Compound  Symmetry  System  Method  Result
Fe4Co4Al5Si3 (iron cobalt aluminum silicide)  P-43m  spin-orbit: if heavy  DFT-r2SCAN  r2SCAN resistivity of a square wire of width 8 nm at 300 K, including any spin-orbit correction 29.6 micro-ohm cm
YMgAlB6  Pmma  spin-orbit: if heavy  DFT-r2SCAN  r2SCAN resistivity of a square wire of width 8 nm at 300 K, including any spin-orbit correction 16.3 micro-ohm cm
NaYB8 (sodium yttrium boride)  Cmmm  spin-orbit: if heavy  DFT-r2SCAN  r2SCAN resistivity of a square wire of width 8 nm at 300 K, including any spin-orbit correction 40.9 micro-ohm cm
BaNbO3  P63/mmc  -  DFT-r2SCAN  r2SCAN resistivity of a square wire of width 8 nm at 300 K, including any spin-orbit correction 68.3 micro-ohm cm; Drude momentum relaxation time of electrons at 300 K in r2SCAN, with any spin-orbit coupling correction included 20.4 fs; Ziman resistivity ρe-ph at T = 77 K 3.57 micro-ohm cm; Drude plasma frequency from r2SCAN, SOC-corrected where applicable 2.14 eV; temperature coefficient of the phonon-limited resistivity at 300 K (r2SCAN, with any spin-orbit correction) 0.463 % per K; maximum-to-minimum directional resistivity ratio from r2SCAN with any spin-orbit coupling correction 2.31
Ba2PdCu  P63/mmc  spin-orbit: if heavy  DFT-r2SCAN  r2SCAN resistivity of a square wire of width 8 nm at 300 K, including any spin-orbit correction 45.1 micro-ohm cm
Ti2AlC (titanium aluminum carbide)  P6_3/mmc  -  DFT-r2SCAN  r2SCAN resistivity of a square wire of width 8 nm at 300 K, including any spin-orbit correction 19.0 micro-ohm cm; Drude momentum relaxation time of electrons at 300 K in r2SCAN, with any spin-orbit coupling correction included 24.0 fs; Ziman resistivity ρe-ph at T = 77 K 1.14 micro-ohm cm; Drude plasma frequency from r2SCAN, SOC-corrected where applicable 3.48 eV; temperature coefficient of the phonon-limited resistivity at 300 K (r2SCAN, with any spin-orbit correction) 0.442 % per K; maximum-to-minimum directional resistivity ratio from r2SCAN with any spin-orbit coupling correction 11.71
RbK3O (rubidium potassium oxide)  Cmcm  spin-orbit: if heavy  DFT-r2SCAN  r2SCAN resistivity of a square wire of width 8 nm at 300 K, including any spin-orbit correction 83.1 micro-ohm cm